Computed values

We ran r2SCAN meta-GGA on Ti2Ge2N5 (#164) and found that its D_calc is 5.20 g/cc, its energy above the lowest-energy combination of other phases is 54 meV atom⁻¹, its cohesive energy Ec is 5.48 eV per atom and its total density of states (TDOS) at EF is 0.16 per eV per atom.
We ran r2SCAN+rVV10 on PbPoO3 (R3c) and found that its D_calc is 9.62 g/cc, its energy above the lowest-energy combination of other phases is 31 meV atom⁻¹ and its cohesive energy Ec is 3.99 eV per atom.